Simulation summary

- hexagonal CaO (P6_3/mmc, no. 194), F incorporated on the O sublattice (F_O), sublattice concentration 1/16: DFT (LDA) calculated widest gap near the Fermi level 2.967 eV, calculated gap between filled and empty levels 0.000 eV [measured: undoped CaO (Fm-3m): band gap = 6.9 eV (direct, from optical data)]